Calculated properties

a tetragonal MgZnTe₂(102) slab in I4̄2d, #122 was studied in r2SCAN+rVV10, where its surface energy equals 0.45 J/m2.

Within r2SCAN, the (001) surface of Ca13Pb2Ti15Tc2O48 in P1 (remark: may be polar) is found to have a surface energy of 1.06 J/m2.